Task: estimate the HSE06 on r2SCAN geometries result for a Ga atom (bonded to 5 O at 1.89 to 2.12 Å) in amorphous InGaO_x (In/Ga = 1/2) (defect-free, quenched sample 5) (remark: such values missed their lab check; a learned potential made the glass).
Answer: ⁷¹Ga quadrupole coupling constant (C_Q) -22.7 MHz

Q: What does HSE06 on r2SCAN geometries give for a Ga atom (bonded to 4 O at 1.77 to 1.93 Å) in amorphous Ga-Zn oxide (Ga:Zn = 5:1) (defect-free, quenched sample 3) (remark: such values missed their lab check; a learned potential made the glass)?
A: The ⁷¹Ga quadrupole coupling constant (C_Q) is -34.5 MHz.

Task: estimate the HSE06 on r2SCAN geometries result for a Ga atom (bonded to 5 O; 3.95 Å from the defect) at an O vacancy holding two H (charge +2; as one H on metal and a hydroxyl; the missing O was bonded to 3 Ga and 1 Zn; nearest metals Ga at 1.8 Å, Ga at 2.0 Å, Ga at 2.4 Å, Zn at 2.7 Å and Ga at 3.5 Å) in amorphous In-Ga-Zn-O (In:Ga:Zn = 1:4:1) (remark: such values missed their lab check; a learned potential made the glass).
Answer: ⁷¹Ga quadrupole coupling constant (C_Q) 17.6 MHz

Task: estimate the r2SCAN result for a Ga atom (bonded to 5 O at 1.88 to 2.05 Å) in amorphous InGaO_x (In/Ga = 1/5) (defect-free, quenched sample 4) (remark: such values missed their lab check; a learned potential made the glass).
Answer: ⁷¹Ga quadrupole coupling constant (C_Q) -18.2 MHz and EFG asymmetry parameter η 0.18